[DFT-LDA] TiO2(B): shortest distance from Ti to another atom = 1.754 Å